First-principles data

According to r2SCAN + Boltzmann transport with a constant mean free path, BaAl2Si2 in I4/mmm (r2SCAN structure) (remark: this method missed its lab check; a component's sign depends on the scattering that is assumed) has an ordinary RH (B ∥ a, B → 0, 295 K) of 13.8 ×10⁻¹⁰ m³/C, an ordinary weak-field Hall coefficient at 295 K with the field along the c axis (negative for electron-like carriers) of 3.52 ×10⁻¹⁰ m³/C and an ordinary Hall coefficient R0 in the weak-field limit at 295 K, averaged over directions (negative for electron-like carriers) of 10.4 ×10⁻¹⁰ m³/C. At the DFT-PBEsol level, wurtzite AlN with Ca on 8.33% of the cation sites and Zr on 8.33% of the cation sites ((0001) film at 0% biaxial strain, one quasi-random Al40Ca4Zr4N48 cell) (remark: not checked against measurements) shows a unit-cell dimension a of 3.213 Å and a unit-cell parameter c of 5.047 Å. At the r2SCAN+rVV10 level, a surface O atom (bonded to Ga and In, and to In of the adsorbate; 0.5 Å below the adsorbate-free surface's top heavy atom) beside the adsorbed product of the step O-In(acac)2* + H2O → O-In(OH)(acac)* + Hacac (earlier: In(acac)3 binds at O-H and loses acac as Hacac) on non-crystalline InGaZnO4 carrying 6.9 OH per nm² of surface (coverage 0.86 × 10¹⁴ cm⁻²) (remark: one small patch, and a learned potential made the glass; the surface is metastable, as it has a lower form; the product may have lower forms) shows a length of the O–Ga bond of 1.89 Å, a length of the O–In bond of 2.05 Å and a bond length between surface O and adsorbate In of 2.09 Å. At the ωB97M-V//ωB97X-D3(BJ) level, the gas-phase dissociative ionization e⁻ + Mo(PhEt)(CO)3 → Mo(CO)3⁺ + PhEt + 2 e⁻ (PhEt: ethylbenzene) (remark: not checked against measurements) shows an Eth (thermochemical, 0 K) of 10.51 eV. According to ωB97M-V//r2SCAN+rVV10, the reaction N-Si(SiCl3)Cl2* + H → N-Si(SiCl3)Cl* + HCl (ligand's removal by a hydrogen atom; following N-H* + Si2Cl6 → N-Si(SiCl3)Cl2* + HCl; the grafted Si is bonded to one NH of the surface; SiCl3 = trichlorosilyl) on β-Si3N4(0001) substrate with reactive-site densities of 6.0 NH2/nm² and 6.0 NH/nm² (1.50 nm² surface cell) (remark: not checked against measurements) has an adsorption energy before reaction (negative if bound) of 0.04 eV, a reaction energy after desorption of the gaseous product, relative to the separated reactants of 0.22 eV, an energy change from separated reactants to products still adsorbed on the surface of 0.07 eV and an energy required to desorb the gaseous product of 0.15 eV. At the optB88-vdW//r2SCAN+rVV10 level, the reaction O-[C3H9Si]* + HfCp2Cl2 → O-Hf(C5H5)2Cl* + [C3H9Si]Cl (HfCp2Cl2 = dichlorobis(cyclopentadienyl)hafnium) at a full inhibitor layer of (dimethylamino)trimethylsilane (bound by SiMe3(NMe2) + H* → SiC3H9* + C2H7N; 2.8 per nm²), less one molecule per cell, on non-crystalline SiO2 with 4.1 surface OH groups per square nanometer (1.45 nm² supercell) (remark: not checked against measurements; one patch of a glass that a learned potential made; the slab has a lower form) shows an adsorbed-product state energy with respect to the isolated reactants of 0.69 eV and an overall energy change of reaction from isolated reactants to isolated products of -0.24 eV. According to PBEsol on r2SCAN geometries, an interstitial chromium atom at an extrinsic-type stacking fault lying in the (111) plane of elemental silicon in Fd-3m (in the q = +1 charge state) (remark: not checked against measurements) has an energy of segregation to the preferred site within or next to the fault (negative when segregation is favored) of 0.004 eV. At the transition-state theory on r2SCAN+rVV10 level, MoOCl4 adsorbed on a full inhibitor layer of ethanol (bound by EtOH → C2H5O* + ½ H2; 5.9 per nm²), less one molecule per cell, on clean Mo(110) surface (1.54 nm² periodic slab, gas held at 10 Pa) (remark: not checked against measurements; the adsorbed precursor is ionized, so this holds only at about one per cell; the reference layer relaxed to a lower form; with estimated vibrations) shows a log10 of the equilibrium fractional coverage of the molecular (non-dissociated) precursor state at 400 °C, ignoring its reactions of 0.0. At the optB88-vdW//rev-vdW-DF2 level, the reaction (Cp)* → cyclo[CCHCHCHCH]* + H* on Si-terminated tetragonal MoSi2(112) (remark: not checked against measurements; the surface itself rearranges) shows a reaction energy at infinite separation of the adsorbed species of -0.03 eV. At the LDA on rescaled PBEsol geometries level, the surface step with line direction [0001] on the (10-10) plane of elemental ruthenium in P6_3/mmc ((6-1-50) vicinal slab, no reconstruction, step height 1 layer, terrace width 14.8 Å, short first interlayer spacing on the terrace, second-lowest-energy step-edge termination (PBEsol), minimum coordination number 5 at Ru) (remark: the same calculation in r2SCAN+rVV10 missed its lab check) shows an E_step per period along the step of 1204 meV and a step energy per unit length of 285.3 meV/Å. At the r2SCAN on HSE06 geometries level, the H(i)–P(C) complex in 4H-carborundum in P6_3mc (4H polytype, charge +1, spin 1/2, on the hexagonal site of C, about Cs symmetry, nucleus: C with 4 Si at 1.85 to 1.89 Å, 3.69 Å from the atom with the most spin) (remark: this charge is never the stable one) shows a N↑ − N↓ in the atom's Voronoi cell of 0.034 electrons. At the r2SCAN-D4//ωB97X-D3(BJ) level, gaseous PdI⁺ (triplet, cation of: palladium monoiodide) (remark: the singlet is spin-contaminated, so the true gap is probably about twice this; a ground state's spin is unsure) shows a ΔE_elec(singlet − triplet) of 0.11 eV. According to rev-vdW-DF2 on r2SCAN+rVV10 geometries, single Co atom on free-standing ML 1T-HfS2 with a top-bottom S vacancy pair at the shortest possible separation (remark: the same calculation in r2SCAN+rVV10 missed its lab check; may not be converged) has a −ΔE_ads at the most stable site, relative to the free atom of 5.26 eV, an energy at the penetration transition state, referenced to the free atom of -3.62 eV, an energy at the global minimum site vs. adatom on the pristine sheet of -1.28 eV and a relative energy of the pass-through transition state (zero: adatom on pristine sheet) of 0.36 eV. At the binary-encounter-Bethe (BEB) theory on Hartree-Fock orbitals with an ωB97M-V threshold level, gaseous TiF3(NMe2) (name: (dimethylamido)trifluorotitanium) (remark: not checked against measurements; Hartree-Fock's electronic state may differ from DFT's) shows a Maxwellian electron-impact ionization rate coefficient at Te = 2 eV of 1.6e-16 m³/s, a Maxwellian electron-impact ionization rate coefficient at Te = 3 eV of 1.3e-15 m³/s, a Maxwellian electron-impact ionization rate coefficient at Te = 5 eV of 9.8e-15 m³/s and a Maxwellian electron-impact ionization rate coefficient at Te = 10 eV of 6.2e-14 m³/s. At the LAK on r2SCAN geometries level, an O atom (bonded to 4 In; 3.68 Å from the defect) at interstitial H (charge -1; as a hydroxyl; nearest metals In at 2.7 Å, In at 2.7 Å, In at 2.9 Å, In at 3.0 Å and Ga at 3.0 Å) in amorphous In-Ga-Zn-O (In:Ga:Zn = 3:1:1) (remark: such values missed their lab check; a learned potential made the glass; metals trap two of the electrons, and in HSE06 such forms are almost never as stable as charge +1) shows a nuclear quadrupole coupling constant C_Q of ¹⁷O of 2.04 MHz. At the r2SCAN+rVV10 level, the etch step *AlF + HF(g) → *AlF-F + H (on 1 O) (HF splitting its H-F bond) on amorphous Al2O3 with 7.2 F per nm² (at a site with one Al that starts bonded to F at 1.78, O at 1.80, O at 1.88, O at 1.88 and O at 1.88 Å, 1.11 nm² cell) (remark: not checked against measurements; a surface atom is also pulled from its site; one patch of a glass that a learned potential made; one site of one small amorphous model; the surface is metastable, as it has a lower form) shows a reaction energy ΔEr (product relative to isolated reactants) of -1.40 eV.